DFT results

| Formula | Symmetry | Functional | Theoretical band gap [eV] |
|---|---|---|---|
| TiV11Ga3Si | Cm | GGA-PBEsol | 0.00 |